First-principles data

Compound, Case, Functional, Remark, Ionization energy [eV]
ZrSeHI, "2D sheet, two layers, turned 180°, Se over I", vdW-DF-cx, doubtful, 2.82
CaTlSCl, "2D sheet, two layers, parallel, Tl over Ca", HSE12s, doubtful, 7.56
BSe (boron monoselenide), "2D sheet, two layers, turned 180°, Se over B", MS-B86bl, -, 5.48
Te2As2S, "2D sheet, two layers, parallel, Te over S", v2-sregTM, -, 4.89
SnAt2, "2D sheet, two layers, turned 180°, At over Sn", r²SCAN, -, 5.46
Te2Se, 2D sheet, mTASK, doubtful, 5.67
ordered Ga0.5Al0.5Se0.5S0.5, "2D sheet, two layers, parallel, Se over Se", PBEsol+D3(BJ), doubtful, 5.03
ordered GaTe0.5Se0.5, "2D sheet, two layers, turned 180°, Se over Ga", rev-vdW-DF2, doubtful, 4.99
GaSe (gallium monoselenide), "2D sheet, two layers, turned 180°, Se over a deeper Se", HSEsol, -, 5.99
Sb2S2Te, "2D sheet, two layers, turned 180°, S over S", TASK, -, 5.92
Sb2SSe2, sheet, optB88-vdW, -, 5.71
NiO2, sheet, HISS, -, 10.60
SrH2S2, "sheet, two layers, parallel, H over S", r2SCAN+rVV10, -, 5.49
SiP, sheet, r2SCAN+D3(BJ), -, 6.18
SiS2, "sheet, two layers, parallel, S over S", HSE12s, -, 7.08
HfSSe, "2D sheet, two layers, parallel, Se over S", PBEsol, doubtful, 5.93